Simulation summary

formula, symmetry, system, functional, remark, result
Al₄InNPAs₃, "Cm, no. 8", lattice parameters set to Al₄GaNPAs₃ values, r2SCAN meta-GGA, without LO-TO splitting, highest phonon wavenumber at q = 0 (without LO–TO splitting) 733 cm⁻¹
LiSr₂AuO₄, "P4/mmm, no. 123", -, HSE06 hybrid DFT, -, calculated band-gap energy 3.04 eV